Q: What does HSE06 give for the (0 0 1) Ge7Si25 surface in P1, #1 (outermost layer Ge3Si, subsurface GeSi3, from the bulk band edges)?
A: The electron affinity χ is 4.04 eV.

Q: What does r²SCAN give for the (1 0 0) TiZr3O surface in Pm-3m, #221 (outermost layer ZrTi, subsurface Zr2O)?
A: The electron work function is 3.83 eV.

Q: What does HSE06 give for the Cl_S–v_S pair in 2H-molybdenum(IV) sulfide in P63/mmc, #194 (remark: Cl_S–v_S(+1) has its parts in two layers)?
A: The pairing energy for Cl_S⁺¹ + v_S⁰ → (Cl_S-v_S)⁺¹ (positive = bound) is 0.00 eV.

Q: What does r²SCAN give for the (1 0 0) Al2Pd surface in Fm-3m, #225 (outermost layer 2 Al, subsurface Pd)?
A: The electron work function is 3.81 eV.

Q: What does r2SCAN+rVV10 give for a (0 1 0) slab of BiS2 (bismuth disulfide) in C2/m, #12 (outermost layer BiS2, subsurface BiS2, from the bulk band edges)?
A: The E_vac − E_VBM is 5.35 eV.

Task: estimate the HSE06 result for the (111) surface of CuNbF6 in Fm-3m (ending in half a plane of Cu over 3 F, from the bulk band edges).
Answer: E_vac − E_VBM 5.93 eV

Q: What does r²SCAN give for the (0 1 0) BeCdS2 surface in Pmc21, #26 (outermost layer S, subsurface Be, from the bulk band edges)?
A: The electron affinity χ is 3.86 eV.

Q: What does HSE06 give for the N_O–N_O pair in α-aluminium oxide in R-3c, #167 (remark: N_O–N_O(+4) may not be converged; the host may rearrange around N_O–N_O(+3); the host may rearrange around N_O–N_O(+4))?
A: The E(+4/+3) - E_VBM is 0.65 eV and the E_CBM - E(+4/+3) is 7.45 eV.

Q: What does r²SCAN give for the (2 0 -1) Gd3ONSe2 surface in C2/m, #12 (outermost layer O, subsurface Gd, from the bulk band edges)?
A: The electron affinity χ is 2.90 eV.

Task: estimate the r2SCAN+rVV10 with HSE06 band edges result for F_i in 2H-tungsten(IV) selenide (in the growth that favours it most).
Answer: formation energy with the Fermi level at midgap 1.59 eV

Task: estimate the HSE06 result for Cl_S in NbS3 (niobium trisulphide) in P21/c, #14 (site 4e at 0.13 0.07 0.92).
Answer: E(+1/0) - E_VBM 0.14 eV, E_CBM - E(+1/0) 0.96 eV, E(0/−1) - E_VBM 0.62 eV and E_CBM - E(0/−1) 0.48 eV

Task: estimate the r²SCAN result for the (1 0 0) RbVO2(SeO4)·3H2O surface in P21, #4 (outermost layer O (out of OSe), subsurface H (out of OH), O (out of OH), O, Se (out of OSe) and H, from the bulk band edges).
Answer: E_vac − E_VBM 7.82 eV

Task: estimate the r²SCAN result for the (1 1 1) Zn2MgLa surface in Fm-3m, #225 (outermost layer a half layer of Mg, subsurface Zn).
Answer: surface relaxation Δz of the outer Mg atoms (relative to the slab center, outward positive) -0.25 Å

Task: estimate the r2SCAN with HSE06 band edges result for v_Ge in scheelite zirconium orthogermanate (in the growth that favours it most).
Answer: formation energy with the Fermi level at midgap 4.10 eV

Q: What does r²SCAN give for the (14-50) surface of Bi6WO12 in R-3 (ending in 2 Bi (out of Bi6WO4) over 2 O, 2 O, Bi4WO4 (out of Bi6WO4) and 2 O, from the bulk band edges)?
A: The E_vac − E_VBM is 4.80 eV.

Task: estimate the r²SCAN result for the (02-27) surface of Ba3Sc4O9 in R-3m (ending in Ba (out of Ba3Sc4O9) over Ba2Sc4O9 (out of Ba3Sc4O9) and Ba3Sc4O9).
Answer: occupied surface-state energy relative to the VBM 0.18 eV, offset of the empty surface band minimum below the bulk CBM 1.16 eV and azimuthally averaged tensile surface stress 1.3 N/m

Q: What does r²SCAN give for a dilute Zr solute in NiSi2 in Fm-3m (remark: it replaces Si; with a chemical potential of -0.1 eV for the replaced atom)?
A: The solution energy E_sol (elemental solute reference) is 0.06 eV.

Task: estimate the r2SCAN with HSE06 band edges result for Al on Zn's site in BaZn(CO3)F2 in P63/m (in the growth that favours it most).
Answer: charge-state +1 formation energy (E_F at the VB maximum) -3.03 eV, charge-state 0 formation energy (E_F at the VB maximum) 3.03 eV and charge-state -1 formation energy (E_F at the VB maximum) 9.18 eV

Task: estimate the r2SCAN with HSE06 band edges result for Nd_Dy in B-type dysprosium(III) oxide (site 4i at 0.14 0 0.49) (remark: further charges may be stable).
Answer: number of unpaired electrons outside 4f shells in charge state +1 1 and number of unpaired electrons outside 4f shells in charge state 0 0.00

Task: estimate the r²SCAN result for the (0 0 1) PdMgSi surface in P21/c, #14 (outermost layer Pd, subsurface Mg).
Answer: electron work function 4.09 eV

Q: What does r²SCAN give for the (001) surface of HfPdSb in Pnma (ending in Pd over Sb)?
A: The electron work function is 4.32 eV.

Task: estimate the r²SCAN result for Sc5SeS5 in C2/m, #12.
Answer: E_form -2.12 eV/atom

Task: estimate the r²SCAN result for v_O⁰ in Nb3ZrO6 in R-3, #148 (site 18f at 0.02 0.2 0.67, O-rich).
Answer: unrelaxed formation energy E_f 6.27 eV and ΔM_net 0.0 μB

Q: What does r2SCAN+U give for the (2 1 0) NiSb2O4 surface in P42/mbc, #135 (outermost layer SbO2 (out of Ni2Sb2O4), subsurface SbO2, SbO (out of SbO2), O, Ni2Sb2, O, O, 2 O (out of SbO2), 2 O (out of SbO2), Ni2Sb2O2 (out of Ni2Sb2O4) and SbO2, from the bulk band edges)?
A: The electron affinity χ is 4.31 eV.